First-principles data

(011) Be4BP surface (#62) / r2SCAN meta-GGA / ionization energy: 3.67 eV
KAl5P4Te2 (#119) / r2SCAN meta-GGA / formation energy: -0.77 eV per atom
MgCo6P4 (P-6m2) / r2SCAN meta-GGA (remark: the magnetic order is undecided) / magnetic moment: 0.18 μB per atom
AuNbSe4 (#2) / r2SCAN+rVV10 / magnetic moment: 0.00 μB per atom
Th2Sc (#139) / r2SCAN meta-GGA / formation energy: 0.05 eV per atom
Si2TeO7 (#148), without spin polarization / r2SCAN+rVV10 / calculated band gap: 4.19 eV
CuBe4N3 (#166) / r2SCAN meta-GGA / volume: 7.7 Å³ per atom
Sn3VO5 (#14) / r2SCAN+U+rVV10 / density: 5.80 g/cm³ / energy above competing phases: 40 meV/atom